* RuP3 (P-1), (001) facet, d_slab = 10.9 Å: SOGGA E_vac − EF 5.08 eV
* Fe4CoAl2 (R-3m), (0001) facet, d_slab = 17.3 Å: GGA-PBEsol E_vac − EF 4.43 eV
* CaAg2Ga (Pnma), (100) facet, d_slab = 11.6 Å: HSE E_vac − EF 2.71 eV
* CaSc4Pd5, (110)-oriented film, roughly 9 angstroms thick, using the ordered phase's crystallographic axes, outermost calcium atoms replaced by barium: HSE E_vac − EF 3.02 eV